Simulation summary

HSE06 gives CaAcTcN4 (space group P21/m) a calculated bandgap energy of 2.53 eV. r²SCAN gives Sr4LaO10B3 (space group #8) a second-order elastic constant C44 of 20.6 GPa, a second-order elastic constant C55 of 36.3 GPa, a second-order elastic constant C66 of 42.0 GPa, a second-order elastic constant C15 of 1.7 GPa, a second-order elastic constant C25 of 1.5 GPa and a second-order elastic constant C35 of 4.6 GPa. r²SCAN gives Ag5Zr (space group #12) a reflectance at 450 nm of 55 %, a reflectance at 550 nm of 60 %, a reflectance at 633 nm of 63 % and a reflectance at 650 nm of 63 %. r²SCAN gives LaScZn17 (space group R3m) a bulk modulus B0 of 92 GPa. r²SCAN predicts that Zn6Ag6Ca (space group #71) has a calcium 3d density of states at the Fermi energy per eV per calcium atom of 0.45, a silver 4d density of states at the Fermi energy per eV per silver atom of 0.038 and a zinc 3d density of states at the Fermi energy per eV per zinc atom of 0.006. GW (G0W0@r2SCAN) predicts that Ga2SrSe4 (space group #66) has a calculated smallest direct band-gap energy Eg,dir of 3.44 eV, a Z_VBM of 0.78, a quasiparticle residue at the bottom of the conduction band of 0.80, a calculated band-gap energy (incl. SOC) of 3.31 eV and a calculated Eg^dir (with SOC) of 3.42 eV. r²SCAN gives Fe4HfSc (space group #216) a reflection dip wavelength λ_dip of 740 nm and a reflectivity at the dip wavelength of 56 %. r²SCAN predicts that PrVGe3 (space group P63/mmc) has a reflectance at 450 nm of 55 %, a reflectance at 550 nm of 57 %, a reflectance at 633 nm of 56 % and a reflectance at 650 nm of 56 %. r²SCAN predicts that AgPt4Y2Ge3 (space group #115) has a number of 4d electrons per yttrium atom in filled states of 2.0, an occupied Y 4d band centre relative to EF of -3.00 eV, a number of 5d electrons per platinum atom in filled states of 9.0, an occupied Pt 5d band centre relative to EF of -3.99 eV, a number of 4d electrons per silver atom in filled states of 9.8 and an occupied Ag 4d band centre relative to EF of -5.02 eV. r2SCAN+U gives NiSeO3 (space group #62) a B/G of 1.76, a compressional wave velocity of 6.01 km s⁻¹, a transverse speed of sound of 3.42 km s⁻¹, a Debye sound velocity vD of 3.80 km s⁻¹, a Debye temperature θD of 508 K and a minimum phonon thermal conductivity of 1.4 W/(m·K). r²SCAN predicts that Sn5Sr3 (space group #63) has a free-carrier plasma energy without interband screening of 2.70 eV, a smallest eigenvalue of the unscreened plasma frequency tensor of 2.27 eV, a lowest plasmon energy of 12.08 eV, an absorptance averaged over the solar spectrum in the opaque limit of 46 %, a VLT (10 nm film) of 19 % and a hyperbolic window width of 0.00 eV. r²SCAN predicts that Al2Zn5Au12 (space group #12) has a mean Au Bader volume of 20.7 Å3, a mean Zn Bader volume of 11.8 Å3 and a mean Al Bader volume of 6.6 Å3. r²SCAN predicts that WCsSbO6 (space group #46) has an energy separation between the two highest valence bands of 0.03 eV. r2SCAN shifted to the HSE06 gap gives Cr2Na2O7 (space group #2) a refractive index at 29° from [001] at a wavelength of 589 nm of 1.96, an index of refraction at 589 nm along a principal axis tilted 17° from b of 2.06 and a principal refractive index at 589 nm (23° from a) of 2.09. r2SCAN+rVV10 predicts that Sn3S (space group Pmm2) has a reflection dip wavelength λ_dip of 570 nm and a reflectivity at the dip wavelength of 56 %. r²SCAN gives CeZnSbO (space group P4/nmm) a magnetic moment on the cerium atom of 0.93 Bohr magnetons.